Simulation summary

r2SCAN meta-GGA predicts that Ag2Au8Sb (P4/mmm) has a D(E_F) with spin-orbit interaction of 0.35 per eV per atom.
r2SCAN meta-GGA predicts that Zr2Pt2Ga (C2/c) has a D(E_F) with spin-orbit interaction of 0.84 per eV per atom.
r2SCAN meta-GGA predicts that LaAu₂Ga₃ (P6/mmm, hexagonal) has a D(E_F) with spin-orbit interaction of 0.30 per eV per atom.
r2SCAN meta-GGA predicts that Pd₄Au₃Sn₂ (C2/m, monoclinic) has a D(E_F) with spin-orbit interaction of 0.30 per eV per atom.
r2SCAN meta-GGA gives La₂MnPt₄Ge₃ (P-4m2, tetragonal) a D(E_F) with spin-orbit interaction of 0.46 per eV per atom.
r2SCAN meta-GGA predicts that MnPd₁₂Pt₃ (P4/mmm, tetragonal) has a D(E_F) with spin-orbit interaction of 1.35 per eV per atom.
r2SCAN meta-GGA predicts that Ti₄Bi₂P (I4/mcm, tetragonal) has a D(E_F) with spin-orbit interaction of 0.77 per eV per atom.
r2SCAN meta-GGA predicts that Ta₅RuPt₄ (P4/mmm, tetragonal) has a D(E_F) with spin-orbit interaction of 0.68 per eV per atom and a cohesive energy E_c including the spin-orbit interaction of 7.01 eV per atom.
r2SCAN meta-GGA gives Sc₅HfZn₆ (Cmmm, orthorhombic) a D(E_F) with spin-orbit interaction of 0.71 per eV per atom and a cohesive energy E_c including the spin-orbit interaction of 3.28 eV per atom.
r2SCAN meta-GGA gives TaCr₂ (P6₃/mmc, hexagonal) a D(E_F) with spin-orbit interaction of 0.79 per eV per atom and a cohesive energy E_c including the spin-orbit interaction of 4.76 eV per atom.
r2SCAN meta-GGA predicts that Y2FeIr4P3 (P-4m2) has a D(E_F) with spin-orbit interaction of 0.22 per eV per atom and a cohesive energy E_c including the spin-orbit interaction of 5.85 eV per atom.
r2SCAN meta-GGA gives Mg₄RuIrSi₂ (P-6m2, hexagonal) a D(E_F) with spin-orbit interaction of 0.44 per eV per atom and a cohesive energy E_c including the spin-orbit interaction of 4.06 eV per atom.
r2SCAN meta-GGA gives Ca₂Pt₆Si (C2/m, monoclinic) a D(E_F) with spin-orbit interaction of 0.29 per eV per atom and a cohesive energy E_c including the spin-orbit interaction of 5.27 eV per atom.
r2SCAN meta-GGA gives Ta₂Rh₆B (Fm-3m, cubic) a D(E_F) with spin-orbit interaction of 0.54 per eV per atom and a cohesive energy E_c including the spin-orbit interaction of 6.49 eV per atom.
r2SCAN+rVV10 predicts that La₃Te₂S (C2/m, monoclinic) has a D(E_F) with spin-orbit interaction of 0.43 per eV per atom.
r2SCAN+rVV10 gives LiScPuCl₆ (P-31c, trigonal) a D(E_F) with spin-orbit interaction of 0.59 per eV per atom.